Simulation summary

RhSe2 [P63/mmc] by PBE+D3(BJ) -> density 7.389 g/cm³, mean distance to the nearest neighbour 2.511 Å, lattice constant a 3.462 Å, lattice constant c 11.30 Å, shortest distance from Rh to another atom 2.511 Å; vs expt.: RhSe2 (pyrite, Pa-3): density = 8.03 g/cm³ (powder, experimental density)
tetragonal lanthanum dicarbide [I4/mmm] by r2SCAN (remark: without LO-TO splitting) -> highest zone-center phonon frequency 1684 cm-1
ordered MoS0.5Se1.5, sheet, +4% uniaxial strain along a shortest lattice vector, other dimensions held by SevenNet-0 (machine-learned potential) (remark: without LO-TO splitting) -> highest zone-center phonon frequency 377 cm-1
ordered CdTe0.5S0.5 [Cm] by PET-OMat-S (machine-learned potential) -> formation energy -0.54 eV/atom